DFT results

HISS gives ReK$_{2}$RbO$_{4}$ (I$\bar{4}$) (pressurized to 5 GPa) a calculated VBM–CBM gap of 4.38 eV.